Simulation summary

- gaseous BH(OEt), name: ethoxohydridoboron: ωB97M-V//ωB97X-D3(BJ) cation energy change on optimisation from the neutral molecule's geometry -1.70 eV
- gaseous Si(OMe)3(OEt), name: ethoxytrimethoxysilane: ωB97M-V//ωB97X-D3(BJ) cation energy change on optimisation from the neutral molecule's geometry -0.77 eV
- gaseous IrF(CO), name: carbonylfluoroiridium: ωB97M-V//ωB97X-D3(BJ) cation energy change on optimisation from the neutral molecule's geometry -0.68 eV, change in anion energy upon geometry optimization from the neutral structure -0.14 eV
- gaseous TiF4(AsH3), name: (arsine)tetrafluorotitanium: ωB97M-V//ωB97X-D3(BJ) energy change of the cation on relaxation from the neutral geometry (cation consists of weakly bound fragments) -1.62 eV, change in anion energy upon geometry optimization from the neutral structure -1.04 eV
- gaseous Sn(NEtMe), name: (ethylmethylamido)tin: ωB97M-V//ωB97X-D3(BJ) cation energy change on optimisation from the neutral molecule's geometry -0.21 eV, change in anion energy upon geometry optimization from the neutral structure -0.13 eV
- gaseous SrCp2, name: bis(cyclopentadienyl)strontium: ωB97M-V//ωB97X-D3(BJ) cation energy change on optimisation from the neutral molecule's geometry -0.52 eV
- gaseous AlMe2Et, name: ethyldimethylaluminium: ωB97M-V//ωB97X-D3(BJ) cation energy change on optimisation from the neutral molecule's geometry -0.88 eV
- gaseous W(CO)5(PH3), name: pentacarbonyl(phosphine)tungsten: ωB97M-V//ωB97X-D3(BJ) cation energy change on optimisation from the neutral molecule's geometry -0.25 eV
- gaseous Nb(NEt2), name: (diethylamido)niobium: ωB97M-V//ωB97X-D3(BJ) energy change of the cation on relaxation from the neutral geometry (with rearrangement) -0.36 eV, change in anion energy upon geometry optimization from the neutral structure -0.08 eV
- gaseous RuH4, name: ruthenium tetrahydride: ωB97M-V//ωB97X-D3(BJ) energy change of the cation on relaxation from the neutral geometry (with rearrangement) -1.03 eV, change in anion energy upon geometry optimization from the neutral structure -0.49 eV
- gaseous TiCl, name: titanium monochloride: ωB97M-V//ωB97X-D3(BJ) cation energy change on optimisation from the neutral molecule's geometry -0.05 eV, change in anion energy upon geometry optimization from the neutral structure -0.05 eV
- gaseous MoO2(OEt), name: ethoxodioxomolybdenum: ωB97M-V//ωB97X-D3(BJ) cation energy change on optimisation from the neutral molecule's geometry -0.35 eV, change in anion energy upon geometry optimization from the neutral structure -0.20 eV
- gaseous SnH2Me, name: dihydrido(methyl)tin: ωB97M-V//ωB97X-D3(BJ) cation energy change on optimisation from the neutral molecule's geometry -0.84 eV, change in anion energy upon geometry optimization from the neutral structure -0.55 eV
- gaseous Hf(SH), name: (sulfanyl)hafnium: ωB97M-V//ωB97X-D3(BJ) (remark: spin-contaminated; the neutral has a lower form) cation energy change on optimisation from the neutral molecule's geometry -0.10 eV
- gaseous Ru(dmpd)2, name: bis(2,4-dimethylpentadienyl)ruthenium: ωB97M-V//ωB97X-D3(BJ) cation energy change on optimisation from the neutral molecule's geometry -0.64 eV
- gaseous SiCl3(OSiH3), name: trichloro(siloxy)silane: ωB97M-V//ωB97X-D3(BJ) cation energy change on optimisation from the neutral molecule's geometry -0.96 eV
- gaseous Ge(O)H, name: hydridooxogermanium: ωB97M-V//ωB97X-D3(BJ) (remark: spin-contaminated) energy change of the cation on relaxation from the neutral geometry (with rearrangement) -4.55 eV
- gaseous V(O)H, name: hydridooxovanadium: ωB97M-V//ωB97X-D3(BJ) cation energy change on optimisation from the neutral molecule's geometry -0.44 eV, change in anion energy upon geometry optimization from the neutral structure -0.09 eV
- gaseous InH2(OH), name: dihydrido(hydroxo)indium: ωB97M-V//ωB97X-D3(BJ) cation energy change on optimisation from the neutral molecule's geometry -0.94 eV
- gaseous In(OH)3, name: trihydroxoindium: ωB97M-V//ωB97X-D3(BJ) cation energy change on optimisation from the neutral molecule's geometry -1.08 eV, change in anion energy upon geometry optimization from the neutral structure -0.91 eV
- gaseous WCl5(OiPr), name: pentachloro(isopropoxo)tungsten: ωB97M-V//ωB97X-D3(BJ) (remark: the ion is at best metastable) cation energy change on optimisation from the neutral molecule's geometry -1.04 eV
- gaseous AlBr2I, name: dibromoiodoaluminium: ωB97M-V//ωB97X-D3(BJ) cation energy change on optimisation from the neutral molecule's geometry -0.37 eV, change in anion energy upon geometry optimization from the neutral structure -1.23 eV
- gaseous Rh(O)H, name: hydridooxorhodium: ωB97M-V//ωB97X-D3(BJ) cation energy change on optimisation from the neutral molecule's geometry -0.20 eV
- gaseous Mg(NH2)(NEt2), name: amido(diethylamido)magnesium: ωB97M-V//ωB97X-D3(BJ) cation energy change on optimisation from the neutral molecule's geometry -0.23 eV